Formula & System & Method & Remark & Result \\
\hline
α-PbO$_{2}$-structured TiO$_{2}$ with 1 S replacing O for every 16 formula units & fully relaxed, space group P1 & r²SCAN+rVV10 & not checked against measurements; the α-PbO2-type cell's phonons weren't tested & shortest lattice parameter 4.596 Å; middle lattice parameter 4.904 Å; largest unit cell length 5.532 Å; V$_{f}$.u. 31.15 Å3; maximum displacement from an ideal lattice site 0.39 Å \\
amorphous 2:3:1 indium-gallium-zinc oxide & O atom (neighbours Ga at 1.94 Å (which has 5 O), Ga at 1.95 Å (5 O), Ga at 2.15 Å (5 O), In at 2.18 Å (5 O); 2.49 Å from the defect) at an O vacancy (charge 0; the missing O was bonded to 1 In and 2 Ga; nearest metals Ga at 1.5 Å, Ga at 1.5 Å, In at 2.3 Å, Ga at 2.7 Å and Ga at 3.5 Å), broadened by 1 eV, energy scale aligned to the experimental peak of ZnO & LAK with a full core hole on r²SCAN geometries & not checked against measurements; a learned potential made the glass & O K-edge absorption cross section at the 1st of 2 peaks 1.22 Mb; peak absorption cross section at the oxygen K edge (2nd peak out of 2) 0.84 Mb \\
elementary step MoCl$_{5}$* → MoCl$_{4}$* + Cl* on tetragonal MoSi$_{2}$(112) (Si termination) with N(CH$_{3}$)$_{2}$ pre-adsorbed at 3.2 per nm² & 1.24 nm² surface supercell & r²SCAN+rVV10//rev-vdW-DF2 & the same calculation in rev-vdW-DF2 missed its lab check on clean surfaces' barriers & forward barrier E$_{a}$,fwd, referenced to the adsorbed reactant 0.59 eV; transition-state level on the energy profile, with the gas-phase reactant as zero -2.18 eV; change in transition-state energy from the clean surface, with both energies relative to the gas 1.61 eV \\
amorphous 1:1:4 indium-gallium-zinc oxide & Zn atom (bonded to 4 O; 3.25 Å from the defect) at interstitial H (charge +1; as a hydroxyl; nearest metals Zn at 2.4 Å, In at 2.5 Å, Zn at 2.5 Å, In at 2.6 Å and Zn at 2.7 Å) & r2SCAN & not checked against measurements; a learned potential made the glass; includes a lasting rearrangement of the glass; without the cell's charged background, about 0.2 eV higher per unit of positive charge; with the core hole its sign may differ & initial-state chemical shift of the Zn 1s binding energy from its mean in the defect-free film 0.30 eV; ΔE$_{B}$(Zn 1s, initial state) with respect to the same site in the defect-free cell -0.04 eV \\
Nb_2 cluster on 1L-MoTe$_{2}$ & lowest-energy geometry found, no chemical reaction with the support & PBEsol & the same calculation in r2SCAN+rVV10 missed its lab check; rests on an intact structure that is metastable against reacting with the surface; the program warned about an electronic state; a cluster changed between flat and heaped in this method; the heaped form may be barely stable, or a saddle; the flat form isn't level & per-atom atomization energy of the supported cluster, to free atoms and the bare surface 3.80 eV \\
clean GaAs(111)B-2×2 & reaction H2O(g) → OH* + H* (dissociative adsorption) at two atoms of one trimer (bare As and bare As), 1.66 nm² cell & r²SCAN+rVV10 & other bonds change too & r(O-As), bond formed, in the product geometry 1.85 Å; r(H-As), bond formed, in the product geometry 1.51 Å \\
unpassivated silicon (100) in the p(2×2) tilted-dimer structure & C atom (bonded to 3 H and Pt; C-Pt 2.05 Å) of intact adsorbed Pt(MeCp)Me3, at a coverage of 0.85/nm² & r²SCAN ΔSCF on r²SCAN+rVV10 geometries & not checked against measurements; partly dissociated, with a bond stretched by over 18%; at best metastable, as a reacted form is lower & core-level C 1s binding-energy shift (relative to C bonded to 3 H and Pt in gaseous Pt(MeCp)Me3) -0.56 eV; initial-state part of the C 1s shift (relative to C bonded to 3 H and Pt in gaseous Pt(MeCp)Me3) 1.09 eV; final-state (screening) part of the C 1s shift (relative to C bonded to 3 H and Pt in gaseous Pt(MeCp)Me3) -1.65 eV \\
a single Fe adatom at an A step (with a square microfacet) of Ir(111) & - & r²SCAN+rVV10 & - & first-neighbour Ir distance at the step foot 2.46 Å; q$_{Bader}$ at the step foot 0.75 e; unsigned Hirshfeld atomic spin moment at the foot of the step 3.51 Bohr magnetons \\
regular Hf-O bond near the interface of HfO2/nitrided SiO2 on Si(001) & 1.1 Å into the amorphous SiO2 from interface 2, the first interface of SiO2 with HfO2, total charge 0, reaction: Hf-O + HF → Hf-F + H-O & r²SCAN + transition-state theory with a kT/h prefactor & one path at one site in one model; may include a change elsewhere in the stack; no saddle lies above both ends; not checked against measurements & base-10 logarithm of the zero-point-corrected forward rate in s⁻¹ at 125 °C -8.9; base-10 logarithm of the zero-point-corrected forward rate in s⁻¹ at 400 °C 0.2 \\
corundum-type Ga$_{2}$O$_{3}$ & W replacing Ga (W$_\text{Ga}$), charge state +3 & HSE06 & - & W-O bond length (3 nearest O atoms) 1.83 Å; radial force constant k$_{r}$ between W and each of its 3 nearest O neighbours 22.9 eV/Å²; distance from W to each of its 4th through 6th closest O neighbors 2.02 Å; bond-stretching force constant k between W and its 4th through 6th closest O atoms 5.5 eV/Å² \\
m-HfO$_{2}$ & S-Sn pair (S$_\text{O}$–Sn$_\text{Hf}$), C1-symmetric defect at the 3-fold O site, q = +4 & RPBE at r²SCAN's lattice & - & ⟨d(S–O)⟩ over 2 O neighbors of the defect S 1.581 Å \\
W diffusion along the Σ3 (110) twist grain boundary in bcc Mo & - & RPBE & the same calculation in r2SCAN missed its lab check & ΔE$_{seg}$ (reference: most stable solute site in bulk Mo, negative = segregation favored) 0.01 eV \\
amorphous 1:1:2 indium-gallium-zinc oxide & O atom (of a hydroxyl; neighbours Ga at 1.87 Å (which has 4 O), In at 2.16 Å (5 O); H at 1.006 Å; 1.01 Å from the defect) at interstitial H (charge +1; as a hydroxyl; nearest metals Ga at 2.5 Å, Zn at 2.6 Å, Ga at 2.7 Å, In at 2.7 Å and In at 2.8 Å), broadened by 1 eV, energy scale aligned to the experimental peak of ZnO & LAK with a full core hole on r²SCAN geometries & such values missed their lab check; a learned potential made the glass; includes a lasting rearrangement of the glass & oxygen K-edge photoabsorption onset (defined by σ reaching 0.25 Mb) 533.33 eV; intensity-weighted mean energy of the O K-edge absorption (528–548 eV) 539.88 eV; location of the 1st of 2 maxima in the O K-edge absorption cross-section 536.6 eV; photon energy of O K-edge absorption peak 2 of 2 540.2 eV \\
gas-phase abstraction Pt(MeCp)(CH3)3 + H → Pt(cyclo[C(CH2)CHCHCHCH])(CH3)3 + H2 & - & ωB97X-D3(BJ) & - & molar reaction entropy Δ$_{r}$S at T = 298 K and p = 1 bar 17.7 J/(mol K) \\
AlCl3 adsorbate on the RhAl(110) slab with mixed Al–Rh termination and a pre-existing adlayer of 3.0 PF3 units per nm² & periodic surface cell of 1.01 square nanometres & rev-vdW-DF2 & - & minimum adsorbate–surface Al–Rh distance 2.44 Å; minimum Al-Al bond length between adsorbate and surface 3.09 Å; minimum adsorbate–surface Cl–Al distance 2.67 Å; minimum adsorbate–surface Cl–Rh distance 2.62 Å; d$_{max}$(Al-Cl) within the adsorbate 2.28 Å \\
monoclinic HfO2(010) between TiN(001) electrodes & added F atom (bonded to 5 Ti at 2.18 to 2.37 Å; 2.3 Å into the electrode from the electrode's outer plane) at interstitial F (2.3 Å into the electrode from the electrode's outer plane) in a stack & r²SCAN ΔSCF & atoms' shifts narrowly missed their lab check; one small model of the interface; the stack has a lower, rebuilt form; includes a wider rearrangement of the stack; atoms move off their sites & F 1s BE (vs. E$_{F}$, calibrated to one measured line) 686.58 eV \\